Computed values

Task: estimate the rev-vdW-DF2 with spin-orbit coupling result for monolayer PtS2 on a polar monolayer of α-In2Se3 (2×2 on √3×√3 cells, rotated by 30°, the polar layer strained to fit, as the polar layer's dipole switches from away from PtS2 to toward it) (remark: not checked against measurements).
Answer: change in the mean electrostatic potential at PtS2's atoms relative to the polar layer's 1.054 V